At the r²SCAN level, PdP2O6 in Pmna (T/K = 600) shows a median mean free path (MFP) of heat-conducting phonons of 19 nm, a v_median of heat-carrying phonons of 2.8 km s⁻¹ and a median lifetime of heat-carrying phonons of 6.7 ps.